First-principles data

La₂Te₂S (R-3m) by vdW-DF-cx (remark: doubtful: it includes the strain energy of another functional's geometry) -> enthalpy of formation -1.6 eV/atom
copper tin gallium oxide CuSn₂GaO₄ (C2/m) by HSE12s -> lowest zone-center optical phonon frequency (negative if imaginary) 81.05 cm⁻¹
intermetallic LiCu₃ (Pmm2), same cell size and shape as PdCu₃ by r2SCAN -> λe-ph 0.277, electron mean free path λ (300 K) 16.86 nm
KIBr₂ (P6₃/mmc) by HSE06 -> enthalpy of formation -1.1 eV/atom